Computed values

In the lab, unstrained BaCrO4 (Pnma) shows a band gap of 2.6 eV. r2SCAN meta-GGA predicts that barium chromate (space group I4_1/a, tetragonal) (-1.5% uniaxial strain along [100]) has a computed lowest direct band-gap energy E_dir of 2.757 eV.